DFT results

rev-vdW-DF2 gives AlHCl* on Al/Rh-terminated RhAl(110) (remark: a bond is so stretched that an adsorbate may be little more than its pieces) a d(Al_ads–Rh_surf), shortest of 2.38 Å, a shortest Al-Al bond length at the adsorbate/surface interface of 2.92 Å, a d(H_ads–Rh_surf), shortest of 1.64 Å and a d(Al–Cl) in the adsorbate of 2.10 Å.